First-principles data

Crystal & Symmetry & System & Functional & Remark & Result \\
\hline
titanium cluster (n = 3) on a monolayer MoSe$_2$ support & - & lowest-energy geometry found, no chemical reaction with the support & r2SCAN+rVV10 & this method missed its lab check; rests on an intact structure that is metastable against reacting with the surface & energy gain per atom on clustering of isolated adatoms (positive if clustering is favourable) 1.01 eV; energy cost of splitting off one atom as an isolated adatom 2.25 eV; formation energy per atom relative to the bulk metal 1.89 eV; cohesive energy per atom of the adsorbed cluster, including its bonding to the surface, vs. free atoms (positive = bound) 2.98 eV \\
(OH + H)/Si$_{0.5}$Ge$_{0.5}$(100) (Si–OH and Ge–H on each dimer, alternate sides of the row) & - & surface Si atom (bonded to O and 2 Si, and to F of the adsorbate; 1.5 Å below the adsorbate-free surface's top heavy atom) beside reacted NF3 (split into F2N (on Ge) and F (on Si)), areal coverage of 0.82 per square nanometer & r2SCAN on r2SCAN+rVV10 geometries & one random arrangement of the alloy; other products may be lower & ground-state QTAIM charge of Si 1.55 e; Bader charge on Si in the core-hole state, including the charge of the hole 0.87 e \\
O vacancy near the o-HfO$_2$(100)/a-SiO$_2$ interface & - & 1.8 Å into the orthorhombic HfO2 from interface 1, total charge 0, reaction: the O vacancy + H2 → 2 H on its cations & RPBE & one path at one site in one model; an end point may not be fully relaxed; more than one step, with one saddle converged; not checked against measurements & relative energy of the transition state (zero: separated neutral site and H$_2$ gas molecule) 0.86 eV \\
β-Si3N4(0001) with 6.0 Cl and 6.0 NH per nm² & - & etch step (*N)SiCl3 + HF(g) → *NH + SiCl3F(g) (HF breaking the last Si-N back bond; once the site has reacted with 2 HCl), 1.50 nm² cell & r2SCAN+rVV10 & this method missed its lab check on barriers; a higher saddle may lie on the way; includes the strain of a crowded layer & activation barrier relative to the adsorbed reactants 0.78 eV; transition-state energy minus the sum of the isolated reactant energies 0.46 eV; backward activation energy E$_a$,b (adsorbed products as reference) 2.56 eV; effective barrier (largest energy rise from an earlier to a later state along the pathway, including desorption) 0.78 eV \\
a-In–Ga–Zn–O with cation ratio In:Ga:Zn = 2:1:2 & - & O atom (bonded to 2 In and 2 Zn; 3.55 Å from the defect) at an O vacancy with one H 2.1 Å away (charge -1; as H on metal; the missing O was bonded to 3 In and 1 Zn; the metals nearest to the vacant site are Zn at 1.7 Å, In at 1.7 Å, In at 2.1 Å, In at 2.6 Å and Zn at 3.6 Å) & LAK on r2SCAN geometries & such values missed their lab check; a learned potential made the glass; it may ionize in a larger cell; metals trap two of the electrons, and in HSE06 such forms are almost never as stable as charge +1 & C_Q(¹⁷O) 1.39 MHz \\
the reaction Co(Me-amd)2* + H* → Co(Me-amd)* + HMe-amd* on Si-terminated CoSi2(111) precovered with 8.1 H per nm² & - & 1.49 nm² cell, HMe-amd: N,N'-dimethylacetamidine, Me-amd: N,N'-dimethylacetamidinate & RPBE//rev-vdW-DF2 & the layer has a lower arrangement that the search missed; the clean surface's cell may differ in width & E$_{TS}$(covered) − E$_{TS}$(clean), both relative to the gas phase 0.47 eV \\
gaseous toluene & - & - & G0W0@ωB97X-D3(BJ)//ωB97X-D3(BJ) & - & binding energy of occupied level 7, counted from the highest, with levels of like energy grouped 14.4 eV; binding energy of occupied level 8, counted from the highest, with levels of like energy grouped 14.5 eV; binding energy of occupied level 9, counted from the highest, with levels of like energy grouped 15.5 eV; binding energy of occupied level 10, counted from the highest, with levels of like energy grouped 17.1 eV; binding energy of occupied level 11, counted from the highest, with levels of like energy grouped 19.1 eV; binding energy of occupied level 12, counted from the highest, with levels of like energy grouped 19.7 eV \\
zirconium silicate (ZrSiO$_4$) & #141 & defect pair of a F substitutional on O and a N substitutional on O, charge +1, spin 1/2, about Cs symmetry, nucleus: O with 1 Si at 1.62 Å and 2 Zr at 2.13 to 2.28 Å, 2.85 Å from the atom with the most spin, mean of 2 alike & r2SCAN on HSE06 geometries & in a test radical the isotropic part was over 25% off the all-electron value & a$_{iso}$(¹⁷O) -2.57 MHz; anisotropic ¹⁷O hyperfine coupling constant b (A∥ = a + 2b) -2.87 MHz \\